Simulation summary

When In4Ga3P3As4 (R3m) (at 6 GPa) is calculated with HSE06, the calculated Eg (direct) is 1.139 eV.
When Rb2K2Zn2SnSi (Amm2) is calculated with MACE-MPA-0 (machine-learned potential), the bulk modulus B0 is 13 GPa.